{"formula": "SnPS₃", "sg": "R-3", "case": "2D sheet, 1 layer", "xc": "r²SCAN", "VBM depth below vacuum [eV]": 5.9}
{"formula": "KAgOsCl₆", "sg": "P312", "case": "I-on-Cl substitution (I_Cl), 1 in 18", "xc": "PET-OMat-S (machine-learned potential)", "ΔE_sub [eV]": 0.9}
{"formula": "Pt₃S₂Te₃Se", "case": "2D sheet", "xc": "HSE", "remark": "doubtful", "VBM depth below vacuum [eV]": 5.3}
{"formula": "PdCuTe₄", "sg": "P2/m", "case": "P-on-Te substitution (P_Te) (next to 1 Cu and 2 Pd), 1 in 32", "xc": "r²SCAN", "ΔE_sub [eV]": 0.6}
{"formula": "Rb4AlInGa4", "sg": "Imm2", "xc": "PET-OMat-S (machine-learned potential)", "ΔE_mix vs. Imm2 Rb₄Al₅In and Imm2 Rb₄InGa₅ [meV per atom]": -5.423}
{"formula": "Cs₃RbK₂Bi₂", "sg": "P3m1", "xc": "GGA-PBEsol", "density of states N(E) averaged over approximately EF ± 0.4 eV [states/eV per atom]": 0.764}
{"formula": "Ti₅Ga₂N₃", "sg": "R-3m", "case": "Hf-on-Ti substitution (Hf_Ti) (site 1 of 3), 20% Hf", "xc": "WC", "density of states N(E) averaged over approximately EF ± 0.4 eV [states/eV per atom]": 0.458}
{"formula": "BaZn₂Sb₂ (11-20)", "sg": "P-3m1", "case": "9.1 Å film", "xc": "HSE12s", "remark": "doubtful: this k-mesh is coarse for a metal", "conduction band minimum below the vacuum level [eV]": 2.7}
{"formula": "MgP2H10O10", "sg": "P-1", "case": "Te substituting for P, 1 in 4", "xc": "mBEEF", "remark": "doubtful: it includes the strain energy of another functional's geometry", "ΔE_sub [eV]": 5.6}
{"formula": "Hf₅Fe₄Zn", "sg": "P4/mmm", "xc": "GGA-PBEsol", "cell length a [angstrom]": 3.112, "c-axis lattice parameter [angstrom]": 15.87, "calculated density [g/cm^3]": 12.77, "average nearest-neighbor distance ⟨dNN⟩ [angstrom]": 2.697, "closest atom–atom distance [angstrom]": 2.681}
{"formula": "Pd3NiSe6", "sg": "R3", "case": "S substituting for Se (site 1 of 2), 1 in 24", "xc": "LDA", "remark": "doubtful", "density of states N(E) averaged over approximately EF ± 0.4 eV [states/eV per atom]": 0.518}
{"formula": "Mg₃ZnO₄", "sg": "C2/m", "case": "neutral antisite Zn on the Mg sublattice (Zn_Mg) (site 2 of 3), 32-atom cell, from the pure elements", "xc": "LDA", "remark": "doubtful: it includes the strain energy of another functional's geometry", "formation energy [eV]": 2.8}